Calculated properties

AlN (wurtzite, overall cation-site occupancy: Mg 12.5%, Hf 12.5%, adjacent basal planes filled with dopants in turn), variable-cell relaxation to zero stress, Al36Mg6Hf6N48 supercell by r2SCAN → static permittivity perpendicular to c (at fixed strain) 8.75, static permittivity along c (at fixed strain) 9.70
V_O in a-In-Zn-O (In:Zn = 1:1), mean of 3 O sites, each with 3 In + 1 Zn nearest neighbours by HSE06 (remark: a learned potential made the glass; probably too shallow; leaves out levels buried in the valence band; some of its traps are shallow in r2SCAN, and may ionise in a larger cell) → filled Kohn-Sham defect level relative to the conduction band minimum (charge 0) -0.95 eV
Ag + Pb system (two neutral atoms in free space), lowest electronic state found, unrestricted calculation by scalar-relativistic r2SCAN → expectation value of S² (0.4 Å apart) 0.76, expectation value of S² (0.45 Å apart) 0.75, expectation value of S² (0.5 Å apart) 0.76, expectation value of S² (0.6 Å apart) 1.73, expectation value of S² (0.7 Å apart) 0.76, expectation value of S² (0.8 Å apart) 0.75
elementary step Al(C2H5)Cl* → AlCl* + C2H5* on θ-CuAl2(001) with Al termination by r2SCAN+rVV10//rev-vdW-DF2 (remark: this method puts whole depositions too far uphill) → reaction energy (each species adsorbed separately) 0.39 eV
intermediate in the aqueous oxidation of the Si-Si bond of SiH2(OH)-SiH3 (a cluster model of silicon) by HO2⁻, 3 further explicit waters, etchant at 1 mol/L, multistep oxidation; at this point: adduct by B3LYP-D4/C-PCM → Si-Si distance (bond to the leaving group) 2.358 Å
reaction Ta(N(CH3)2)5(NH2)* → Ta(N(CH3)2)4(NH2)* + N(CH3)2* on N-terminated ε-TaN(10-11) by r2SCAN+rVV10//rev-vdW-DF2 (remark: the same calculation in rev-vdW-DF2 missed its lab check) → activation barrier from the adsorbed reactant 0.24 eV
m-HfO2(010) with TiN(001) top and bottom electrodes, O atom (bonded to 3 Hf at 2.12 to 2.18 Å and 1 Ti at 2.25 Å; 5.1 Å from the defect's centre; 2.2 Å into the monoclinic HfO2(010) from the electrode's outer plane) at an O vacancy (4.2 Å into the monoclinic HfO2(010) from the electrode's outer plane) in a stack by PBEsol ΔSCF on r2SCAN geometries (remark: atoms' shifts narrowly missed their lab check; one small model of the interface; the stack has a lower, rebuilt form; atoms move off their sites) → core-level O 1s binding-energy shift (relative to the same atom without the defect) 0.82 eV, initial-state part of the O 1s shift (relative to the same atom without the defect) 0.75 eV, final-state (screening) part of the O 1s shift (relative to the same atom without the defect) 0.07 eV
Kr + Sn system (two neutral atoms in free space), lowest state found, φ defined by V(r) = (Z_1Z_2e²/4πε_0r)φ(r) by scalar-relativistic r2SCAN (remark: not checked against measurements) → screening function (0.7 Å apart) 0.0246, screening function (0.8 Å apart) 0.0171, screening function (0.9 Å apart) 0.0119, screening function (1 Å apart) 0.00844, screening function (1.1 Å apart) 0.00614, screening function (1.2 Å apart) 0.00454
gas-phase reaction between ScCl3 and atomic H yielding ScCl2 and HCl by abstraction by ωB97X-D3(BJ) → activation entropy at 298 K and 1 bar (from separated reactants, doublet path) -76.4 J/(mol K), zero-point contribution to the activation enthalpy (from separated reactants, doublet path) 14.3 kJ/mol
MoSi2 [I4/mmm], randomly placed B atoms on Si sites, 5.8 per 100 lattice sites, or 9% of the Si sites, atoms at rest, averaged over directions by PBEsol + Kubo-Greenwood (remark: not checked against measurements; over 15% unsure, as the sampled cells differ; the extrapolation to zero broadening is over 20% unsure; the host has few or slow carriers, so it may be off severalfold) → residual resistivity 41.5 μΩ cm, residual resistivity per defect concentration 7.1 μΩ cm per % of sites
amorphous InGaZnO4 of low density (5.53 g/cm³), Ga atom (neighbours O at 1.90, 1.93, 1.93 and 1.98 Å; H at 1.68 Å; nearest metal Zn at 3.03 Å; 1.68 Å from the defect) at an O vacancy holding one H (charge -1; as H on metal; the missing O was bonded to 2 In and 1 Ga; nearest metals In at 1.4 Å, In at 2.1 Å, Ga at 2.7 Å, Ga at 3.2 Å and Zn at 3.2 Å) by HSE06 ΔSCF on r2SCAN geometries (remark: not checked against measurements; a learned potential made the glass; it may ionize in a larger cell; metals trap two of the electrons, and in HSE06 such forms are almost never as stable as charge +1; without the cell's charged background, about 0.2 eV higher per unit of positive charge) → core-level Ga 2p binding-energy shift (relative to its element's mean in the defect-free film) -0.47 eV
D022 Al3Ti [I4/mmm, No. 139], TiAl3 prototype, Pearson symbol tI8 by PBEsol + Boltzmann transport (remark: the same calculation in r2SCAN missed its lab check) → phonon-limited resistivity at 673 K (along a) 24.8 μΩ cm, phonon-limited resistivity at 673 K (along c) 26.5 μΩ cm, phonon-limited resistivity at 673 K (averaged over directions) 25.4 μΩ cm
α-quartz SiO2(0001) surface with a geminal silanol density of 9.7 nm⁻², ordered monolayer of the aminosilane C12H29NSi (O-H* + R-SiMe2(NMe2) → O-SiMe2R* + HNMe2, R = octyl), grafting density 3.25 molecules/nm², 2 per simulation cell by optB88-vdW on rev-vdW-DF2 geometries (remark: this kind of calculation missed its lab check; such changes were mostly too negative) → change in work function on coating (the step in the vacuum level, with no band bending) -1.41 eV
Ru(0001) (bare) vs. AlN(0001) (top Al sites: 3/4 NH2, 1/4 NH3), initial uptake of tricarbonyl(trimethylenemethane)ruthenium after the inhibitor aniline (100 Pa; a full layer wherever it stays), gas-phase precursor at a pressure of 10 Pa by transition-state theory on optB88-vdW//r2SCAN+rVV10 (no better than guessing on published processes) (remark: r2SCAN+rVV10 missed its lab check on sticking probabilities; first steps on ideal surfaces, not a film's selectivity; this approach missed its lab check on selectivity; uptake on AlN may be too low; uptake on Ru(0001) may be too high) → log10 of the uptake rate on Ru(0001) over that on AlN (150 °C) 16.9, log10 of the uptake rate on Ru(0001) over that on AlN (250 °C) 14.4, log10 of the uptake rate on Ru(0001) over that on AlN (350 °C) 12.6
m-ZrO2, Ge on the Zr site paired with N on the O site (Ge_Zr–N_O), charge -1, on the O site with 4 Zr at 2.15 to 2.27 Å, atom: Ge with 3 O at 1.81 to 1.91 Å and 1 N at 1.87 Å, part of the defect by HSE06 ΔSCF on r2SCAN geometries (remark: such values missed their lab check) → core-level Ge 2p binding-energy shift (relative to Ge on Zr's site at charge 0) -0.46 eV
NH2/Cu(100), clean surface, adsorbed as the whole molecule, 0.99 per square nanometre by r2SCAN+rVV10 → net Bader charge on the adsorbate -0.45 e, work function change on adsorption -0.31 eV, magnitude of the adsorbate's Hirshfeld spin moment 0.00 μB